Simulation summary

isolated neutral Y–Lu atom pair, lowest-energy state found, with respect to the isolated atoms by scalar-relativistic LDA (remark: not checked against measurements) → E_int at R = 0.35 Å 9354.2 eV, E_int at R = 0.4 Å 6398.2 eV, E_int at R = 0.45 Å 4507.8 eV, E_int at R = 0.5 Å 3216.2 eV, E_int at R = 0.6 Å 1673.3 eV, E_int at R = 0.7 Å 940.0 eV
isolated neutral N–Xe atom pair, lowest-energy state found, with respect to the isolated atoms by scalar-relativistic LDA (remark: not checked against measurements) → E_int at R = 0.2 Å 7011.4 eV, E_int at R = 0.25 Å 4328.8 eV, E_int at R = 0.3 Å 2851.5 eV, E_int at R = 0.35 Å 1986.7 eV, E_int at R = 0.4 Å 1435.8 eV, E_int at R = 0.45 Å 1054.2 eV
an isolated pair of neutral Tc atoms, lowest electronic state found, relative to the separate atoms by scalar-relativistic MP2 (remark: not checked against measurements) → E_int at R = 0.45 Å 3683.4 eV, E_int at R = 0.5 Å 2669.0 eV, E_int at R = 0.6 Å 1513.4 eV, E_int at R = 0.7 Å 897.0 eV, E_int at R = 0.8 Å 525.1 eV, E_int at R = 0.9 Å 304.1 eV
isolated neutral Y–Os atom pair, lowest-energy state found, with respect to the isolated atoms by scalar-relativistic LDA (remark: not checked against measurements; lacks spin-orbit coupling, which matters here) → E_int at R = 1.8 Å -3.561 eV, E_int at R = 2 Å -5.686 eV
isolated neutral Ca–Te atom pair, lowest-energy state found, with respect to the isolated atoms by scalar-relativistic r²SCAN (remark: not checked against measurements) → E_int at R = 2 Å 1.676 eV, E_int at R = 2.2 Å -1.354 eV, E_int at R = 2.4 Å -2.716 eV
isolated neutral Ne–Cr atom pair, lowest-energy state found, with respect to the isolated atoms by scalar-relativistic MP2 (remark: not checked against measurements) → E_int at R = 0.9 Å 70.98 eV, E_int at R = 1 Å 47.96 eV, E_int at R = 1.1 Å 30.79 eV, E_int at R = 1.2 Å 19.59 eV, E_int at R = 1.3 Å 12.52 eV, E_int at R = 1.4 Å 8.157 eV
isolated neutral Br–In atom pair, lowest-energy state found, with respect to the isolated atoms by scalar-relativistic CCSD(T) (remark: not checked against measurements) → E_int at R = 1 Å 197.8 eV, E_int at R = 1.1 Å 125.7 eV, E_int at R = 1.2 Å 81.57 eV, E_int at R = 1.3 Å 53.47 eV, E_int at R = 1.4 Å 34.91 eV, E_int at R = 1.5 Å 22.33 eV
isolated neutral Rb–I atom pair, lowest-energy state found, with respect to the isolated atoms by scalar-relativistic PBE0 (remark: not checked against measurements) → E_int at R = 0.7 Å 990.4 eV, E_int at R = 0.8 Å 603.2 eV, E_int at R = 0.9 Å 383.1 eV, E_int at R = 1 Å 254.7 eV, E_int at R = 1.1 Å 175.1 eV, E_int at R = 1.2 Å 122.7 eV
isolated neutral P–Pt atom pair, lowest-energy state found, with respect to the isolated atoms by scalar-relativistic CCSD(T) (remark: not checked against measurements; lacks spin-orbit coupling, which matters here) → E_int at R = 1 Å 124.7 eV, E_int at R = 1.1 Å 76.06 eV, E_int at R = 1.2 Å 45.73 eV, E_int at R = 1.3 Å 26.58 eV, E_int at R = 1.4 Å 14.47 eV, E_int at R = 1.5 Å 6.768 eV
isolated neutral H–Ne atom pair, lowest-energy state found, with respect to the isolated atoms by scalar-relativistic Hartree-Fock (remark: not checked against measurements) → E_int at R = 0.25 Å 168.2 eV, E_int at R = 0.3 Å 109.3 eV, E_int at R = 0.35 Å 72.95 eV, E_int at R = 0.4 Å 49.85 eV, E_int at R = 0.45 Å 34.85 eV, E_int at R = 0.5 Å 24.97 eV
isolated neutral He–W atom pair, lowest-energy state found, with respect to the isolated atoms by scalar-relativistic LDA (remark: not checked against measurements; lacks spin-orbit coupling, which matters here) → E_int at R = 0.6 Å 140.5 eV, E_int at R = 0.7 Å 82.71 eV, E_int at R = 0.8 Å 50.44 eV, E_int at R = 0.9 Å 31.33 eV, E_int at R = 1 Å 19.61 eV, E_int at R = 1.1 Å 12.25 eV
isolated neutral Co–In atom pair, lowest-energy state found, with respect to the isolated atoms by scalar-relativistic r²SCAN (remark: not checked against measurements) → E_int at R = 0.7 Å 610.9 eV, E_int at R = 0.8 Å 370.5 eV, E_int at R = 0.9 Å 234.6 eV